DFT results

Task: estimate the r2SCAN+rVV10 result for the (0 0 1) surface of NiAuAl (space group P4/nmm) (without spin polarization).
Answer: surface energy σ 1.42 J/m²

Task: estimate the a learned potential, on a structure that the potential relaxed and DFT didn't result for ScZrNbAl3 (space group R3m).
Answer: equilibrium volume V0 from ML force field relaxation only (no DFT relaxation) 18.63 A^3/atom, MLFF formation energy E_form of the MLFF-optimised structure without DFT re-optimisation -0.434 eV per atom and MLP-predicted formation energy with respect to competing phases for a structure relaxed by the MLP only, without DFT 30 meV per atom